Simulation summary

We ran TPSS on Mg3PdAl3Ge2 in P-62m, No. 189 (remark: doubtful: it includes the strain energy of another functional's geometry) and found that its ΔHf is -0.36 eV/atom.
We ran HSE06 on Hf2WAlGa2 in C2/m, No. 12 and found that its vL (polycrystal) is 5.027 km s⁻¹, its transverse sound velocity vt of the polycrystalline aggregate is 2.935 km s⁻¹ and its Debye temperature from elastic wave velocities is 375.2 K.
We ran LDA on a (001)-oriented slab of Nb2W (about 10 Å thick, with Ta for the outermost Nb) and found that its N(E) within ~0.2 eV of EF is 1.123 states/eV per atom.
When the C_{i}^{0} defect in AgCu7 in Cmmm, No. 65 (32-atom cell) is calculated with r²SCAN+D4, the N(E) within ~0.4 eV of EF is 0.289 states/eV per atom.
When CaCu6Si2 in P4/mmm, No. 123 is calculated with v2-sregTM, the N(E) within ~0.4 eV of EF is 0.298 states/eV per atom.
We ran r²SCAN+D3(BJ)-ATM+SOC on MgRu2Al3 in P4/mmm, No. 123 and found that its N(E) within ~0.2 eV of EF is 0.200 states/eV per atom.
We ran MACE-MPA-0 (machine-learned potential) on Sr2Cu2Zn in C2/m and found that its G_VRH is 16.40 GPa, its Young's modulus (Voigt–Reuss–Hill average) is 41.22 GPa, its Poisson's ratio (Voigt–Reuss–Hill average) is 0.257, its vL (polycrystal) is 3.235 km s⁻¹, its transverse sound velocity vt of the polycrystalline aggregate is 1.851 km s⁻¹ and its Debye temperature from elastic wave velocities is 208.0 K.
We ran rev-vdW-DF2 on a free-standing 2D crystal of Ag2CrBr6 in R-3, No. 148 (1 layer) and found that its ΔHf is -0.64 eV/atom.
We ran HSE06 on the Li_{i}^{0} defect in Li2TlMnBr6 in P-1, No. 2 (30-atom cell, from the pure elements) (remark: doubtful: it includes the strain energy of another functional's geometry) and found that its defect formation enthalpy ΔHf is -3.01 eV.
We ran BEEF-vdW on TiCo2P2(11-20) in P-3m1, No. 164 (5.4 Å film) and found that its work function φ is 4.74 eV.
When Zr3SiN in Cmcm, No. 63 is calculated with r²SCAN, the lattice parameter along the a axis is 3.467 Å, the b-axis length is 11.13 Å and the c is 8.605 Å.
We ran r²SCAN-L on the N_{i}^{0} defect in TiMoAl6 in P4/mmm, No. 123 (32-atom cell) and found that its N(E) within ~0.4 eV of EF is 0.331 states/eV per atom.